DFT results

## Ba5Rh2Au in Fmmm, neutral Rh vacancy defect (site 2 of 2), 32-atom simulation cell
r2SCAN results
electronic density of states near the Fermi level (within about 0.4 eV): 0.675 states/eV per atom

## Ir6Cu6Al11Ga in Cm, far pair
r2SCAN+D3(BJ)-ATM results
electronic density of states near the Fermi level (within about 0.4 eV): 0.089 states/eV per atom

## YC in C2/m, neutral H interstitial, 24-atom cell
vdW-DF3-opt2 results
electronic density of states near the Fermi level (within about 0.4 eV): 0.488 states/eV per atom

## Zr3SiO in Cmcm, Pb on the Zr site (site 2 of 2), x_Pb = 16.7%
PBEsol results
electronic density of states near the Fermi level (within about 0.4 eV): 0.535 states/eV per atom

## W2Ru3Ir3 in P-6m2, Mo on the W site (site 1 of 2), site fraction 1/6
PBEsol results
electronic density of states near the Fermi level (within about 0.4 eV): 0.578 states/eV per atom

## TiCoGe in P31m
r2SCAN results
electronic density of states near the Fermi level (within about 0.4 eV): 0.625 states/eV per atom
spin polarization ratio near the Fermi energy: 9.35 %
largest atomic spin magnetic moment: 0.492 Bohr magnetons

## LaZr2Ir2 in I4/mmm, neutral native Ir interstitial, 25-atom simulation cell
PBEsol results
electronic density of states near the Fermi level (within about 0.4 eV): 0.694 states/eV per atom

## Ni5CuGe2 in Pbam, neutral Ni-on-Cu antisite defect, 32-atom simulation cell
HSE12 results
electronic density of states near the Fermi level (within about 0.4 eV): 0.241 states/eV per atom

## CoPt3Ni2Si6 in P4mm, Al on the Ni site (site 1 of 2), site fraction 1/8
HSE06 results
electronic density of states near the Fermi level (within about 0.4 eV): 0.207 states/eV per atom

## Ca2MgCu3As4 in P-4m2
r2SCAN+rVV10 results
electronic density of states near the Fermi level (within about 0.4 eV): 0.125 states/eV per atom

## SrPdIn4 in P21/m, Au on the Pd site, site fraction 1/4
optB88-vdW results
electronic density of states near the Fermi level (within about 0.4 eV): 0.387 states/eV per atom

## YIrAl4Si2 in P4/mmm, Ni on the Ir site, site fraction 1/4
r2SCAN results
electronic density of states near the Fermi level (within about 0.4 eV): 0.277 states/eV per atom

## Sc4Mo4B3C3 in P-1
r2SCAN results
electronic density of states near the Fermi level (within about 0.4 eV): 0.457 states/eV per atom
ΔE_mix vs. C2/m Sc2Mo2C3 and C2/m Sc2Mo2B3: 9.852 meV per atom

## Mg6RhIn2 in P31m, Cd on the In site, site fraction 1/12
HSE06 results
remark: doubtful
electronic density of states near the Fermi level (within about 0.4 eV): 0.318 states/eV per atom

## CuI3 in P-1
LDA results
electronic density of states near the Fermi level (within about 0.4 eV): 0.634 states/eV per atom

## Pd6NiAu2Sn6 in P3m1, Ga on the Sn site (site 4 of 6), site fraction 1/18
r2SCAN+SOC results
electronic density of states near the Fermi level (within about 0.4 eV): 0.383 states/eV per atom

## HfZr3O in R-3m, N on the O site, site fraction 1/7
r2SCAN+D3(BJ) results
electronic density of states near the Fermi level (within about 0.4 eV): 0.738 states/eV per atom

## TaMoS2Te2 in P3m1
rVV10 results
electronic density of states near the Fermi level (within about 0.4 eV): 0.555 states/eV per atom
spin polarization ratio near the Fermi energy: -2.91 %
largest atomic spin magnetic moment: 0.213 Bohr magnetons

## Pd2CuSn in P4/mmm, neutral Pd-on-Sn antisite defect, 32-atom simulation cell
r2SCAN results
electronic density of states near the Fermi level (within about 0.4 eV): 0.324 states/eV per atom

## SrPdAgGe2 in I-4m2, Sb on the Ge site, site fraction 1/10
r2SCAN+D3(BJ) results
electronic density of states near the Fermi level (within about 0.4 eV): 0.398 states/eV per atom

## RuNi2Al3 in P-3m1, Si substituting for Al (next to 6 Ni and 2 Ru), 1 in 18
HSE06 results
electronic density of states near the Fermi level (within about 0.4 eV): 0.372 states/eV per atom

## Y15LuAs2P6Te8 in Cm
HSE06 results
electronic density of states near the Fermi level (within about 0.4 eV): 0.306 states/eV per atom

## W5Mo7 in P2/m, neutral interstitial C, 24-atom simulation cell
HSE06 results
electronic density of states near the Fermi level (within about 0.4 eV): 0.454 states/eV per atom

## LaCu10In in Pmmm, neutral Cu vacancy defect (site 3 of 5), 24-atom simulation cell
HSE06 results
electronic density of states near the Fermi level (within about 0.4 eV): 0.323 states/eV per atom

## CuPtNi2Al4 in C2/m
PBEsol results
electronic density of states near the Fermi level (within about 0.4 eV): 0.340 states/eV per atom

## LaAuAl6 in P4/mmm
r2SCAN-L results
electronic density of states near the Fermi level (within about 0.4 eV): 0.307 states/eV per atom

## Mg3ScZn8 in P3m1, neutral Sc-on-Mg antisite defect (next to 1 Mg, 3 Sc and 12 Zn), 36-atom simulation cell
HISS results
electronic density of states near the Fermi level (within about 0.4 eV): 0.298 states/eV per atom

## A15 V3Au, Lu on the Au site, x_Lu = 25%
r2SCAN results
electronic density of states near the Fermi level (within about 0.4 eV): 1.232 states/eV per atom

## tetragonal VIr
HLE17 results
electronic density of states near the Fermi level (within about 0.4 eV): 1.172 states/eV per atom

## YAu2Ga2 in I4/mmm, neutral Au interstitial, 25-atom cell
rSCAN results
electronic density of states near the Fermi level (within about 0.4 eV): 0.367 states/eV per atom

## γ-pentaniobium trisilicide, Pt on the Si site, x_Pt = 8.33%
HISS results
electronic density of states near the Fermi level (within about 0.4 eV): 0.429 states/eV per atom

## Y4Bi3 in I-43d, Sn on the Bi site, site fraction 1/12
PBEsol results
electronic density of states near the Fermi level (within about 0.4 eV): 0.918 states/eV per atom